Computed values

NiCoFe2 (space group Pmmm, No. 47) by GGA-PBE -> D(E) averaged from about 0.2 eV below to about 0.2 eV above E_F 1.041 states/eV per atom, Fermi-surface average of v_F 2.922 10⁵ m/s, DOS spin polarization near E_F -41.63 %, largest local magnetic moment (spin contribution) 2.506 Bohr magnetons
NbHfCo4Si4 (space group Cmmm, No. 65), +2.4% (010) biaxial strain by MACE-MPA-0 (machine-learned potential) -> elastic strain energy 12.31 meV per atom, average in-plane normal stress (+ tensile, − compressive) 6.029 GPa